optB86b-vdW predicts that lead(IV) sulfide (P63mc) has a V/N of 24 Å^3/atom.

r2SCAN+rVV10 gives Zr3O3N2 (Cmcm) a V/N of 14 Å^3/atom.